DFT results

lead monoxide (PbO) [Pmn21], 2D sheet, 4-layer stack / PBE / CBM depth below vacuum: 2.69 eV
orthorhombic zinc silicon nitride(100) surface [Pna21], d_slab = 10.5 Å / PBE / CBM depth below vacuum: 3.46 eV